First-principles data

gas-phase reaction Cu(Me-amd) → Cu + Me-amd, Me-amd: N,N'-dimethylacetamidinate
functional: a collision-limit estimate on r2SCAN-D4//PBE0-D3(BJ) with Lindemann falloff
remark: not checked against measurements
upper bound on the rate constant as log10(k/s⁻¹), 300 °C, 100 Pa N2: -6.2